DFT results

[B3LYP-D4/C-PCM with no outer waters] aqueous [Ru(C7H4O3)(H2O)4]⁺, octahedral, doublet, ligand bound by 1 carboxyl O and 1 phenolic O; ligand, in any protonation state: salicylate: bond length from Ru to the ligand's phenolic O = 1.929 Å, bond length from Ru to the ligand's carboxyl O = 1.989 Å, shortest bond length from Ru to water = 2.088 Å, longest bond length from Ru to water = 2.118 Å